First-principles data

clean Cu(111), reaction RuO4 → RuO3* + O* at a full inhibitor layer of CF3COOH (bound by CF3COOH → C2O2F3* + ½ H2; 6.1 per nm²), less one molecule per cell,, 1.48 nm² cell by r2SCAN+rVV10 (remark: the inhibitors move aside, over an unknown barrier) => Bader charge of the reacting Cu atom at the transition state 0.19 e, Bader charge of the reacting Ru atom at the transition state 1.69 e, Bader charge of the reacting O atom at the transition state -1.00 e